Formula	Case	Method	Remark	Result
amorphous indium-gallium oxide (2:1 In:Ga)	O atom (bonded to 3 In at 2.06 to 2.17 Å), defect-free, melt-quenched sample 2	HSE06 on r2SCAN geometries	such values missed their lab check; a learned potential made the glass	C_Q(¹⁷O) 4.52 MHz
low-density amorphous InGaZnO4 (4.75 g/cm³)	O atom (bonded to 3 In; 3.07 Å from the defect) at interstitial H (charge -1; as H on metal; nearest metals Ga at 1.5 Å, In at 3.0 Å, Ga at 3.2 Å, Ga at 3.4 Å and Ga at 3.5 Å)	LAK on r2SCAN geometries	such values missed their lab check; a learned potential made the glass; usually not the lowest form at this charge	C_Q(¹⁷O) 4.66 MHz
amorphous indium-zinc oxide (1:1 In:Zn)	O atom (bonded to 1 In and 4 Zn; 4.00 Å from the defect) at an O vacancy holding one H (charge +1; as H on metal; the missing O was bonded to 1 In and 3 Zn; nearest metals Zn at 1.9 Å, Zn at 2.0 Å, Zn at 2.2 Å, In at 2.4 Å and Zn at 3.0 Å)	LAK on r2SCAN geometries	such values missed their lab check; a learned potential made the glass	C_Q(¹⁷O) 2.71 MHz
amorphous In-Ga-Zn-O (In:Ga:Zn = 3:1:2)	O atom (bonded to 1 In, 1 Ga and 1 Zn at 1.86 to 2.18 Å), defect-free, melt-quenched sample 6	HSE06 on r2SCAN geometries	such values missed their lab check; a learned potential made the glass	C_Q(¹⁷O) 3.68 MHz
amorphous In-Ga-Zn oxide (In:Ga:Zn = 4:2:3)	O atom (bonded to 1 In and 1 Ga at 1.79 to 2.01 Å), defect-free, quenched sample 4	r2SCAN with semicore states	such values missed their lab check; a learned potential made the glass; the sign means little, as η is near 1	C_Q(¹⁷O) -5.14 MHz
amorphous In-Ga-Zn-O (In:Ga:Zn = 10:1:1)	O atom (bonded to 3 In; 2.76 Å from the defect) at interstitial H (charge -1; as a hydroxyl; nearest metals In at 2.4 Å, In at 2.5 Å, In at 2.6 Å, In at 2.7 Å and In at 2.9 Å)	HSE06 on r2SCAN geometries	such values missed their lab check; a learned potential made the glass; the structure isn't a minimum in HSE06; it may ionize in a larger cell; metals trap two of the electrons, and in HSE06 such forms are almost never as stable as charge +1; includes a lasting rearrangement of the glass	C_Q(¹⁷O) 6.04 MHz
amorphous indium-zinc oxide (2:1 In:Zn)	O atom (bonded to 1 In and 2 Zn at 1.94 to 2.10 Å), defect-free, melt-quenched sample 1	LAK on r2SCAN geometries	such values missed their lab check; a learned potential made the glass	C_Q(¹⁷O) 3.94 MHz
amorphous In-Ga-Zn oxide (In:Ga:Zn = 4:1:1)	O atom (bonded to 4 In at 2.15 to 2.22 Å), defect-free, quenched sample 1	r²SCAN	such values missed their lab check; a learned potential made the glass	C_Q(¹⁷O) -1.87 MHz; asymmetry parameter η of the electric field gradient tensor 0.52
amorphous In-Ga-Zn-O (In:Ga:Zn = 2:1:1)	O atom (bonded to 3 In; to 4 In without the defect; 2.84 Å from the defect) at an O vacancy holding one H (charge +1; as H on metal; the missing O was bonded to 3 In and 1 Ga; nearest metals In at 2.0 Å, Ga at 2.0 Å, In at 2.7 Å, In at 3.3 Å and Ga at 3.6 Å)	r²SCAN	such values missed their lab check; a learned potential made the glass	C_Q(¹⁷O) 4.93 MHz; asymmetry parameter η of the electric field gradient tensor 0.37
amorphous indium-gallium oxide (1:5 In:Ga)	O atom (bonded to 1 In and 3 Ga; 3.00 Å from the defect) at an O vacancy (charge 0; the missing O was bonded to 3 Ga; nearest metals Ga at 1.5 Å, Ga at 1.6 Å, Ga at 2.2 Å, Ga at 3.5 Å and Ga at 3.9 Å)	r²SCAN	such values missed their lab check; a learned potential made the glass	C_Q(¹⁷O) -2.97 MHz; asymmetry parameter η of the electric field gradient tensor 0.84
amorphous In-Ga oxide (In:Ga = 1:2)	O atom (bonded to 1 In and 2 Ga; 2.71 Å from the defect) at an O vacancy (charge 0; the missing O was bonded to 2 In and 2 Ga; nearest metals Ga at 1.5 Å, In at 1.9 Å, In at 2.3 Å, Ga at 2.5 Å and Ga at 3.4 Å)	HSE06 on r2SCAN geometries	such values missed their lab check; a learned potential made the glass	C_Q(¹⁷O) 6.03 MHz
amorphous In-Ga-Zn-O (In:Ga:Zn = 2:1:2)	O atom (bonded to 3 In and 1 Zn at 1.99 to 2.25 Å), defect-free, melt-quenched sample 1	r²SCAN	such values missed their lab check; a learned potential made the glass	C_Q(¹⁷O) 1.90 MHz; asymmetry parameter η of the electric field gradient tensor 0.61
amorphous In-Ga-Zn-O (In:Ga:Zn = 2:2:1)	O atom (neighbours Zn at 1.91 Å (which has 4 O), Ga at 2.00 Å (5 O), Zn at 2.06 Å (5 O), In at 2.18 Å (5 O); 2.69 Å from the defect) at interstitial H (charge -1; as H on metal; nearest metals In at 1.9 Å, In at 1.9 Å, Zn at 3.0 Å, Ga at 3.3 Å and In at 3.4 Å)	LAK on r2SCAN geometries	such values missed their lab check; a learned potential made the glass; usually not the lowest form at this charge	C_Q(¹⁷O) 2.08 MHz; asymmetry parameter η of the electric field gradient tensor 0.40